- orthorhombic Bi2Er5 in Cmcm: r2SCAN, with independent particles Im(ñ) of the film at 365 nm 2.22, real part of the film's complex refractive index at 365 nm 2.86
- tetragonal NiSiY in P4/nmm: r2SCAN, with independent particles Im(ñ) of the film at 365 nm 1.99, real part of the film's complex refractive index at 365 nm 2.59
- triclinic O7Si2V2 in P-1: r2SCAN+U with the gap of HSE06, with independent particles Im(ñ) of the film at 365 nm 0.07, real part of the film's complex refractive index at 365 nm 2.00
- rhombohedral S2ScY in R-3m: r2SCAN, with independent particles Im(ñ) of the film at 365 nm 0.31, real part of the film's complex refractive index at 365 nm 1.34
- tetragonal Cu2SiTe4Zn in I-4: r2SCAN with the gap of HSE06, with independent particles Im(ñ) of the film at 365 nm 1.63, real part of the film's complex refractive index at 365 nm 3.74
- orthorhombic Pd2Sn4Sr in Cmcm: r2SCAN+rVV10, with independent particles Im(ñ) of the film at 365 nm 2.76, real part of the film's complex refractive index at 365 nm 2.04
- B20 MnSi in P213: r2SCAN, with independent particles Im(ñ) of the film at 365 nm 1.98, real part of the film's complex refractive index at 365 nm 2.82
- hexagonal Fe3GaSi2 in P6/mmm: r2SCAN, with independent particles Im(ñ) of the film at 365 nm 2.00, real part of the film's complex refractive index at 365 nm 2.54